Calculated properties

FeSbS (P21/c) / r2SCANh / ΔEf: -0.1 eV atom⁻¹
CaAu6Ge2 (P6/mmm) / DFT (r2SCAN) / ΔEf: -0.1 eV atom⁻¹